When Mo(CO)6* → Mo(CO)5* + CO* on tetragonal MoSi2(112) (Si-terminated) with 19.4 Mo/nm² preadsorbed (cell cross-section 1.65 nm^2) is calculated with harmonic transition-state theory on optB88-vdW//rev-vdW-DF2 (remark: the same calculation in rev-vdW-DF2 missed its lab check on clean surfaces' barriers; an adsorbed state may be short-lived; only an estimate, as no saddle converged; may be too fast, as any rise to the separated fragments isn't counted), the decadic logarithm of the forward rate coefficient in s⁻¹ at 200 °C is 12.4, the decadic logarithm of the forward rate coefficient in s⁻¹ at 300 °C is 12.4 and the decadic logarithm of the forward rate coefficient in s⁻¹ at 400 °C is 12.4. When the splitting of CH2NH2* into CH2* and NH2* on the NiAl(100) surface with aluminum as the outermost layer is calculated with harmonic transition-state theory on RPBE//rev-vdW-DF2, the decadic logarithm of the forward rate coefficient in s⁻¹ at 200 °C is 1.6, the decadic logarithm of the forward rate coefficient in s⁻¹ at 300 °C is 3.8, the decadic logarithm of the forward rate coefficient in s⁻¹ at 400 °C is 5.4 and the log10(k_rev/s⁻¹) at 300 °C, per site at unit coverages is -7.4. When the reaction Pt(CH3)2(CO)2* → Pt(CH3)2(CO)* + CO* on Si-terminated PtSi(011) (axes b < a < c) precovered with 15.8 Si per nm² (1.58 nm² cell) is calculated with harmonic transition-state theory on optB88-vdW//rev-vdW-DF2 (remark: the same calculation in rev-vdW-DF2 missed its lab check on clean surfaces' barriers; the surface itself rearranges; the search may have missed a lower arrangement of the layer; may be too fast, as any rise to the separated fragments isn't counted), the decadic logarithm of the forward rate coefficient in s⁻¹ at 200 °C is 8.9, the decadic logarithm of the forward rate coefficient in s⁻¹ at 300 °C is 9.8, the decadic logarithm of the forward rate coefficient in s⁻¹ at 400 °C is 10.4 and the log₁₀ of the surface reaction probability per collision from the gas phase at 300 °C is 0.0. We ran harmonic transition-state theory on rev-vdW-DF2 on the reaction Ir(cod)(Cp)* → Ir(cyclo[CCH2CH2CHCHCH2CH2CH])(Cp)* + H* on Ir(100) (cod: 1,5-cyclooctadiene) (remark: this method missed its lab check on barriers) and found that its decadic logarithm of the forward rate coefficient in s⁻¹ at 200 °C is 5.7, its decadic logarithm of the forward rate coefficient in s⁻¹ at 300 °C is 7.0, its decadic logarithm of the forward rate coefficient in s⁻¹ at 400 °C is 7.9 and its log₁₀ of the surface reaction probability per collision from the gas phase at 300 °C is 0.0. We ran harmonic transition-state theory on r2SCAN+rVV10//rev-vdW-DF2 on SiCl2SiCl3* → SiCl3* + SiCl2* on Si/Ti-terminated Ti5Si3(0001) (remark: the same calculation in rev-vdW-DF2 missed its lab check on barriers; run without spin, with rev-vdW-DF2's change with spin added; the program warned about an electronic state) and found that its decadic logarithm of the forward rate coefficient in s⁻¹ at 200 °C is 8.1, its decadic logarithm of the forward rate coefficient in s⁻¹ at 300 °C is 8.8, its decadic logarithm of the forward rate coefficient in s⁻¹ at 400 °C is 9.3 and its log10(k_rev/s⁻¹) at 300 °C, per site at unit coverages is -9.6. When the decomposition of adsorbed RhO(chd) to adsorbed RhO and adsorbed 1,3-cyclohexadiene on Rh(100) (chd: 1,3-cyclohexadiene) is calculated with harmonic transition-state theory on RPBE//rev-vdW-DF2, the decadic logarithm of the forward rate coefficient in s⁻¹ at 200 °C is 6.2, the decadic logarithm of the forward rate coefficient in s⁻¹ at 300 °C is 7.3, the decadic logarithm of the forward rate coefficient in s⁻¹ at 400 °C is 8.1 and the log10(k_rev/s⁻¹) at 300 °C, per site at unit coverages is 7.7. When SiI* + H* → HI* + Si* on an Co/Si-terminated CoSi2(110) slab is calculated with harmonic transition-state theory on rev-vdW-DF2 (remark: this method missed its lab check on barriers; only an estimate, as no saddle converged), the log10(kf/s⁻¹) at 200 °C, per site at unit coverages is -3.6, the log10(kf/s⁻¹) at 300 °C, per site at unit coverages is -0.6, the log10(kf/s⁻¹) at 400 °C, per site at unit coverages is 1.5 and the log10(k_rev/s⁻¹) at 300 °C, per site at unit coverages is 9.9. When the surface reaction SiBr2(ads) → SiBr(ads) + Br(ads) on ScSi(010) with mixed Sc/Si termination (c < a < b) is calculated with harmonic transition-state theory on r2SCAN+rVV10//rev-vdW-DF2 (remark: the same calculation in rev-vdW-DF2 missed its lab check on barriers; no saddle was found on the path), the decadic logarithm of the forward rate coefficient in s⁻¹ at 200 °C is 13.0, the decadic logarithm of the forward rate coefficient in s⁻¹ at 300 °C is 13.1, the decadic logarithm of the forward rate coefficient in s⁻¹ at 400 °C is 13.1 and the log₁₀ of the surface reaction probability per collision from the gas phase at 300 °C is 0.0. When the reaction MoHCp(CO)3* + H* → MoCp(CO)3* + H2* on Mo(110) precovered with 11.4 H per nm² (cell cross-section 1.75 nm^2) is calculated with harmonic transition-state theory on r2SCAN+rVV10//rev-vdW-DF2 (remark: the same calculation in rev-vdW-DF2 missed its lab check on clean surfaces' barriers; it may split as it lands; the barrier may be far too high, as the path may not begin at the reactant's lowest pose; only an estimate, as no saddle converged; may be too fast, as any rise to the separated fragments isn't counted), the log10(kf/s⁻¹) at 200 °C, per site at unit coverages is 1.9, the log10(kf/s⁻¹) at 300 °C, per site at unit coverages is 3.7 and the log10(kf/s⁻¹) at 400 °C, per site at unit coverages is 4.9. We ran harmonic transition-state theory on RPBE//rev-vdW-DF2 on the reaction Ru(EtCp)(dmpd)* → Ru(cyclo[C(CHCH3)CHCHCHCH])(dmpd)* + H* on Ru(0001) precovered with 7.5 CO per nm² (1.59 nm² cell, dmpd: 2,4-dimethylpentadienyl) (remark: may be too fast, as any rise to the separated fragments isn't counted; the reactant is unbound in this method, so this means little) and found that its decadic logarithm of the forward rate coefficient in s⁻¹ at 200 °C is 9.2, its decadic logarithm of the forward rate coefficient in s⁻¹ at 300 °C is 10.0 and its decadic logarithm of the forward rate coefficient in s⁻¹ at 400 °C is 10.5. We ran harmonic transition-state theory on r2SCAN+rVV10//rev-vdW-DF2 on the reaction AlH3(N(CH3)3)* → AlH2(N(CH3)3)* + H* on Al/Sc-terminated Al3Sc(111) precovered with 3.4 N(CH3)2 per nm² (cell cross-section 1.16 nm^2) (remark: the same calculation in rev-vdW-DF2 missed its lab check on clean surfaces' barriers; the layer rearranges into a higher form than its reference, and a lower one may exist; an adsorbed state may be short-lived; may be too fast, as any rise to the separated fragments isn't counted) and found that its decadic logarithm of the forward rate coefficient in s⁻¹ at 200 °C is 12.5, its decadic logarithm of the forward rate coefficient in s⁻¹ at 300 °C is 12.6 and its decadic logarithm of the forward rate coefficient in s⁻¹ at 400 °C is 12.7. We ran harmonic transition-state theory on optB88-vdW//rev-vdW-DF2 on the reaction TiCpCl3* + H* → TiCl3* + CpH* on Al-terminated Al3Ti(110) precovered with 17.1 H per nm² (1.4 nm² cell) (remark: the same calculation in rev-vdW-DF2 missed its lab check on clean surfaces' barriers; the layer rearranges into a higher form than its reference, and a lower one may exist; the barrier may be too high, as the path starts above the reactants' lowest state; the search may have missed a lower arrangement of the layer; a lower path, on which other bonds change too, may exist; the path may rise further; only an estimate, as no saddle converged; may be too fast, as any rise to the separated fragments isn't counted) and found that its log10(kf/s⁻¹) at 200 °C, per site at unit coverages is -22.3, its log10(kf/s⁻¹) at 300 °C, per site at unit coverages is -15.9 and its log10(kf/s⁻¹) at 400 °C, per site at unit coverages is -11.5. When CH3CHNCH3* → CH3CNCH3* + H* on Al/Cu-terminated θ-CuAl2(101) is calculated with harmonic transition-state theory on r2SCAN+rVV10//rev-vdW-DF2 (remark: the same calculation in rev-vdW-DF2 missed its lab check on barriers), the decadic logarithm of the forward rate coefficient in s⁻¹ at 200 °C is 5.4, the decadic logarithm of the forward rate coefficient in s⁻¹ at 300 °C is 6.8, the decadic logarithm of the forward rate coefficient in s⁻¹ at 400 °C is 7.9, the log10(k_rev/s⁻¹) at 300 °C, per site at unit coverages is 4.8 and the log₁₀ of the surface reaction probability per collision from the gas phase at 300 °C is 0.0. When the reaction Hf(CH3)2Cp2* → Hf(cyclo[CCHCHCHCH])(CH3)2(Cp)* + H* on Si-terminated HfSi(210) (axes b < c < a) is calculated with harmonic transition-state theory on r2SCAN+rVV10//rev-vdW-DF2 (remark: the same calculation in rev-vdW-DF2 missed its lab check on barriers), the decadic logarithm of the forward rate coefficient in s⁻¹ at 200 °C is 3.3, the decadic logarithm of the forward rate coefficient in s⁻¹ at 300 °C is 5.0, the decadic logarithm of the forward rate coefficient in s⁻¹ at 400 °C is 6.1 and the log₁₀ of the surface reaction probability per collision from the gas phase at 300 °C is -1.3. We ran harmonic transition-state theory on r2SCAN+rVV10//rev-vdW-DF2 on the reaction MoI4* → MoI3* + I* on Si-terminated Mo3Si(110) precovered with 7.4 CH3 per nm² (cell cross-section 1.35 nm^2) (remark: the same calculation in rev-vdW-DF2 missed its lab check on clean surfaces' barriers; the layer has a lower arrangement that the search missed; the layer rearranges into a higher form than its reference, and a lower one may exist; only an estimate, as no saddle converged; may be too fast, as any rise to the separated fragments isn't counted) and found that its decadic logarithm of the forward rate coefficient in s⁻¹ at 200 °C is 8.3, its decadic logarithm of the forward rate coefficient in s⁻¹ at 300 °C is 9.0 and its decadic logarithm of the forward rate coefficient in s⁻¹ at 400 °C is 9.4. When the elementary step Al(CH3)2(ads) + CuCl(ads) → Al(CH3)2Cl(ads) + Cu(ads) on η2-CuAl(001) (Al/Cu termination, axes b < c < a) is calculated with harmonic transition-state theory on RPBE//rev-vdW-DF2, the log10(kf/s⁻¹) at 200 °C, per site at unit coverages is 10.0, the log10(kf/s⁻¹) at 300 °C, per site at unit coverages is 10.6, the log10(kf/s⁻¹) at 400 °C, per site at unit coverages is 10.9 and the log10(k_rev/s⁻¹) at 300 °C, per site at unit coverages is 10.8. When Al(CH3CH(CH2)CH3)2Br* ⟶ Al(CH3CH(CH2)CH3)2* + Br* over Al-terminated D023-ZrAl3(110) is calculated with harmonic transition-state theory on RPBE//rev-vdW-DF2 (remark: a lower path, on which other bonds change too, may exist), the decadic logarithm of the forward rate coefficient in s⁻¹ at 200 °C is 10.7, the decadic logarithm of the forward rate coefficient in s⁻¹ at 300 °C is 11.0, the decadic logarithm of the forward rate coefficient in s⁻¹ at 400 °C is 11.2, the log10(k_rev/s⁻¹) at 300 °C, per site at unit coverages is 7.9 and the log₁₀ of the surface reaction probability per collision from the gas phase at 300 °C is -6.5. We ran harmonic transition-state theory on RPBE//rev-vdW-DF2 on Ta(CH3)NCl2* + H* → TaNCl2* + CH4* on the N-terminated ε-TaN(10-11) surface and found that its log10(kf/s⁻¹) at 200 °C, per site at unit coverages is -5.7, its log10(kf/s⁻¹) at 300 °C, per site at unit coverages is -2.4, its log10(kf/s⁻¹) at 400 °C, per site at unit coverages is -0.2 and its log10(k_rev/s⁻¹) at 300 °C, per site at unit coverages is -1.1. We ran harmonic transition-state theory on optB88-vdW//rev-vdW-DF2 on SiHCl3* → SiCl3* + H* on Co/Si-terminated CoSi(100) with 3.2 Me-amd per nm² (1.56 nm² cell, Me-amd: N,N'-dimethylacetamidinate) (remark: the same calculation in rev-vdW-DF2 missed its lab check on clean surfaces' barriers; the layer has a lower arrangement that the search missed; a lower path may have been missed; the saddle is mainly another motion than the bond's breaking; may be too fast, as any rise to the separated fragments isn't counted) and found that its decadic logarithm of the forward rate coefficient in s⁻¹ at 200 °C is 4.3, its decadic logarithm of the forward rate coefficient in s⁻¹ at 300 °C is 5.5, its decadic logarithm of the forward rate coefficient in s⁻¹ at 400 °C is 6.3 and its log10 of the reactive uptake coefficient at 300 °C, excluding site blocking by the layer is -4.5. When the reaction Hf(NH3)CpCl* → Hf(NH2)CpCl* + H* on Hf/N-terminated HfN(100) is calculated with harmonic transition-state theory on rev-vdW-DF2 (remark: this method missed its lab check on barriers; the barrier may be too low, as DFT didn't follow the whole path), the decadic logarithm of the forward rate coefficient in s⁻¹ at 200 °C is 7.3, the decadic logarithm of the forward rate coefficient in s⁻¹ at 300 °C is 8.3, the decadic logarithm of the forward rate coefficient in s⁻¹ at 400 °C is 9.0 and the log10(k_rev/s⁻¹) at 300 °C, per site at unit coverages is -7.6. We ran harmonic transition-state theory on RPBE//rev-vdW-DF2 on the elementary step PtF2* + H* → PtF* + HF* on Pt(111) (remark: the path may rise further; only an estimate, as no saddle converged) and found that its log10(kf/s⁻¹) at 200 °C, per site at unit coverages is 13.0, its log10(kf/s⁻¹) at 300 °C, per site at unit coverages is 13.1, its log10(kf/s⁻¹) at 400 °C, per site at unit coverages is 13.1 and its log10(k_rev/s⁻¹) at 300 °C, per site at unit coverages is 2.0. When SiH3F* → SiH3* + F* on the Ni/Si-terminated NiSi(010) surface (lattice parameters b < a < c) is calculated with harmonic transition-state theory on RPBE//rev-vdW-DF2, the decadic logarithm of the forward rate coefficient in s⁻¹ at 200 °C is 5.1, the decadic logarithm of the forward rate coefficient in s⁻¹ at 300 °C is 6.4, the decadic logarithm of the forward rate coefficient in s⁻¹ at 400 °C is 7.4 and the log₁₀ of the surface reaction probability per collision from the gas phase at 300 °C is -7.7. When the reaction ZrCp2Cl2* → ZrCpCl2* + (Cp)* on Si-terminated ZrSi2(021) (axes c < a < b) is calculated with harmonic transition-state theory on RPBE//rev-vdW-DF2 (remark: the barrier may be far too high, as the path may not begin at the reactant's lowest pose; the saddle is mainly another motion than the bond's breaking; the reactant is unbound in this method, so this means little), the decadic logarithm of the forward rate coefficient in s⁻¹ at 200 °C is 3.2, the decadic logarithm of the forward rate coefficient in s⁻¹ at 300 °C is 4.9 and the decadic logarithm of the forward rate coefficient in s⁻¹ at 400 °C is 6.1. When the reaction Ru(tmm)(CO)3* → Ru(tmm)(CO)2* + CO* on Al-terminated RuAl(100) precovered with 14.9 Al per nm² (1.61 nm² cell, tmm: trimethylenemethane) is calculated with harmonic transition-state theory on rev-vdW-DF2 (remark: this method missed its lab check on clean surfaces' barriers; the surface itself rearranges; an adsorbed state may be short-lived; the saddle has no imaginary mode on a rigid slab; the layer is metastable; may be too fast, as any rise to the separated fragments isn't counted), the decadic logarithm of the forward rate coefficient in s⁻¹ at 200 °C is 11.9, the decadic logarithm of the forward rate coefficient in s⁻¹ at 300 °C is 12.1 and the decadic logarithm of the forward rate coefficient in s⁻¹ at 400 °C is 12.2. We ran harmonic transition-state theory on rev-vdW-DF2 on the reaction Ti(N(CH3)2)3(Cp)* → Ti(cyclo[CCHCHCHCH])(N(CH3)2)3* + H* on Si-terminated C54-TiSi2(111) precovered with 3.3 N(CH3)2 per nm² (cell cross-section 1.82 nm^2) (remark: this method missed its lab check on clean surfaces' barriers; the barrier may be far too high, as the top wasn't joined to the reactant; no saddle, as the path falls straight to the products; may be too fast, as any rise to the separated fragments isn't counted) and found that its decadic logarithm of the forward rate coefficient in s⁻¹ at 200 °C is -6.2, its decadic logarithm of the forward rate coefficient in s⁻¹ at 300 °C is -3.0, its decadic logarithm of the forward rate coefficient in s⁻¹ at 400 °C is -0.7 and its log10 of the reactive uptake coefficient at 300 °C, excluding site blocking by the layer is -15.8. We ran harmonic transition-state theory on r2SCAN+rVV10//rev-vdW-DF2 on the reaction Al(CH3CH(CH2)CH3)Cl* → AlCl* + CH3CH(CH2)CH3* on Al-terminated Ni2Al3(10-11) (remark: the same calculation in rev-vdW-DF2 missed its lab check on barriers; the barrier may be too low, as DFT didn't follow the whole path) and found that its decadic logarithm of the forward rate coefficient in s⁻¹ at 200 °C is 8.0, its decadic logarithm of the forward rate coefficient in s⁻¹ at 300 °C is 8.8, its decadic logarithm of the forward rate coefficient in s⁻¹ at 400 °C is 9.3 and its log10(k_rev/s⁻¹) at 300 °C, per site at unit coverages is 5.2. We ran harmonic transition-state theory on rev-vdW-DF2 on the reaction CH3* → CH2* + H* on Si-terminated TaSi2(10-12) precovered with 7.9 CH3 per nm² (cell cross-section 1.53 nm^2) (remark: this method missed its lab check on clean surfaces' barriers; the surface itself rearranges; the layer rearranges into a higher form than its reference, and a lower one may exist; the layer has a lower arrangement that the search missed) and found that its decadic logarithm of the forward rate coefficient in s⁻¹ at 200 °C is 7.6, its decadic logarithm of the forward rate coefficient in s⁻¹ at 300 °C is 8.5 and its decadic logarithm of the forward rate coefficient in s⁻¹ at 400 °C is 9.1.